Computed values

Formula & Space group & Case & experiment & Functional & Remark & Result \\
\hline
PbSi$_3$CGe$_3$ & No. 8 & - & - & DFT (PBEsol) & - & shortest distance between two atoms 1.904 Å \\
zirconium disilicide (ZrSi$_2$) & No. 70 & (110)-oriented surface, d$_{slab}$ = 6.6 Å & - & DFT (PBEsol) & doubtful: it includes the strain energy of another functional's geometry & surface energy 2.27 J/m2 \\
α-elemental gallium (010) & - & d$_{slab}$ = 3.9 Å & - & PBE+D3(BJ) & doubtful & density of states within about 0.2 eV of the Fermi level 0.366 states/eV per atom \\
Ga$_3$Al$_9$O$_{16}$N$_2$ & No. 1 & large pair separation & - & r2SCANh+D4 & doubtful & calculated widest gap near the Fermi level 3.036 eV \\
M'-YTaO4 & P2/c & (010) surface, 11.1 Å film & - & MACE-MPA-0+D3(BJ) (machine-learned potential) & - & surface energy 0.92 J/m2 \\
Ti$_2$SnGeO$_8$ (010) & No. 71 & d$_{slab}$ = 9.8 Å & - & DFT-LDA & - & calculated smallest direct gap 0.950 eV \\
MnP-type platinum monosilicide & - & - & - & LDA (VWN) & - & density of states within about 0.2 eV of the Fermi level 0.245 states/eV per atom \\
SnPt2Se6 & C2/m & sheet, 2 layers & - & PBE+D3(BJ) & - & electron affinity 4.58 eV \\
Cs2ClBr & P4/mmm & S substituting for Cl, 1 in 8 & - & DFT (PBEsol) & - & net spin moment of the cell 0.997 μB; largest spin moment on one atom 0.478 μB \\
LaY2AlO6 & R3 & - & - & MACE-MPA-0+D3(BJ) (machine-learned potential) & - & elastic constant C44 53.79 GPa; Poisson's ratio (Hill average) 0.334 \\
ZnCd$_3$Cl$_6$Br$_2$ & No. 156 & - & - & PBE+D3 & doubtful: it includes the strain energy of another functional's geometry & formation energy -1.11 eV/atom \\
Hf3ZrO8 & Amm2 & neutral O vacancy (site 4 of 6), 24-atom cell, from the pure elements & - & SevenNet-l3i5 (machine-learned potential) & - & formation energy 6.21 eV \\
WSeTe & P-3m1 & sheet, 3 layers & - & r2SCAN meta-GGA & - & calculated band gap 0.39 eV \\
TiAlGa$_2$O$_6$ & No. 146 & - & - & MACE-MPA-0 (machine-learned potential) & - & volume 9.9 Å³/atom \\
AgAl$_3$ & No. 123 & biaxially strained by -1% in the (001) plane & - & RPBE & - & density of states within about 0.4 eV of the Fermi level 0.317 states/eV per atom \\
In2Ga2SeS3 & - & sheet & - & DFT (PBEsol) & doubtful & electron affinity 4.45 eV \\
HfTiC (010) & No. 65 & d$_{slab}$ = 3.8 Å & - & r2SCAN meta-GGA & - & surface energy 2.73 J/m2 \\
rock-salt tantalum(IV) carbide (001) & No. 225 & d$_{slab}$ = 4.5 Å & TaC (phase not stated): mean surface energy 1.29 J/m² (1373 K) & WC & doubtful: it includes the strain energy of another functional's geometry & surface energy 2.01 J/m2 \\
MgLiP (10$\bar{1}$0) & No. 189 & d$_{slab}$ = 11.3 Å & - & LAK & - & electron affinity 2.80 eV \\
WMoS2Te2 & Pm & sheet, 1 layer & - & DFT-LDA & doubtful: it includes the strain energy of another functional's geometry & formation energy -0.54 eV/atom \\
TaNbRu6 & P4/mmm & neutral Ta vacancy, 32-atom cell & - & DFT (PBEsol) & - & density of states within about 0.4 eV of the Fermi level 1.185 states/eV per atom \\
WSe2 & P63/mmc & under -1.2% of biaxial strain in the (0001) plane & unstrained WSe2 (2H, P63/mmc): a = 3.282, c = 12.937 Å & PBE+D3(BJ) & - & lattice constant a 3.240 Å; lattice constant c 12.85 Å \\
Ga$_4$AlP$_4$As (11$\bar{2}$0) & No. 160 & d$_{slab}$ = 7.8 Å & - & DFT (PBEsol) & - & surface energy 0.84 J/m2 \\
In$_2$NP (11$\bar{2}$0) & No. 156 & d$_{slab}$ = 7.8 Å & - & WC & - & ionization potential 5.25 eV \\
HfCoNiSi2 & I-4m2 & (100) surface, 5.6 Å film & - & DFT (PBE) & - & surface energy 2.34 J/m2 \\
In$_3$Al$_2$P$_4$Sb (010) & No. 8 & d$_{slab}$ = 4.1 Å & - & DFT (PBE) & - & electron affinity 3.92 eV \\
WRuP$_2$ & No. 31 & - & - & PET-MAD-S 1.6 (machine-learned potential) & without LO-TO splitting & highest zone-center phonon 397 cm-1 \\
NbWS$_3$Se & No. 12 & - & - & vdW-DF-C09 & doubtful: it includes the strain energy of another functional's geometry & formation energy -1.08 eV/atom \\
V$_{12}$FeCoNi$_2$ & No. 202 & - & - & WC & - & calculated band gap 0.00 eV \\
rutile zinc(II) fluoride (110) & - & d$_{slab}$ = 10.2 Å & - & TPSS & - & electron affinity 4.69 eV \\
In$_3$NPSb (11$\bar{2}$0) & No. 156 & d$_{slab}$ = 6.1 Å & - & r2SCAN meta-GGA & doubtful: it includes the strain energy of another functional's geometry & surface energy 0.41 J/m2 \\
SnSiGe$_2$ & No. 6 & - & - & DFT-LDA & - & calculated gap between filled and empty levels 0.165 eV \\